{"compound": "bare W(110)", "system": "C atom (bonded to H, 2 C and Co; one of 5 alike) of intact adsorbed CoCp(CO)2, coverage 0.88 per nm²", "method": "r2SCAN+rVV10", "remark": "at best metastable, as a reacted form is lower", "carbon–hydrogen bond length [Å]": 1.08, "shortest C–C bond length [Å]": 1.42, "largest bond length d(C–C) [Å]": 1.43, "carbon–cobalt bond length [Å]": 2.09, "vertical offset Δz from the highest non-H atom of the pre-adsorption surface [Å]": 3.5}
{"compound": "clean β-Si₃N₄(0001) slab", "system": "C atom (in C6H18N3Si; bonded to 3 H and N; C-N 1.49 Å) of reacted SiH(NMe2)3 (split into C6H18N3Si (on N and Si) and H (on N)), θ = 0.67 nm⁻²", "method": "r2SCAN+rVV10", "remark": "the surface is metastable, as it has a lower form; other products may be lower", "carbon–hydrogen bond length [Å]": 1.09, "vertical offset Δz from the highest non-H atom of the pre-adsorption surface [Å]": 1.9}
{"compound": "hydroxylated anatase TiO₂(001) surface (4.7 terminal OH/nm²)", "system": "C atom (bonded to H and 2 C; one of 3 alike) of intact adsorbed pyridine, θ = 0.78 nm⁻²", "method": "r2SCAN+rVV10", "remark": "the real surface's full reconstruction is left out", "carbon–hydrogen bond length [Å]": 1.08, "shortest C–C bond length [Å]": 1.38, "largest bond length d(C–C) [Å]": 1.39, "vertical offset Δz from the highest non-H atom of the pre-adsorption surface [Å]": 2.5}
{"compound": "F-terminated Si(100)-(2×1) (one F per dimer atom)", "system": "C atom (bonded to 2 H, C and Al; one of 3 alike) of intact adsorbed AlEt3, θ = 0.85 nm⁻²", "method": "r2SCAN+rVV10", "remark": "at best metastable, as a reacted form is lower", "carbon–hydrogen bond length [Å]": 1.10, "C-C bond distance [Å]": 1.53, "carbon–aluminum bond length [Å]": 1.97, "vertical offset Δz from the highest non-H atom of the pre-adsorption surface [Å]": 2.5}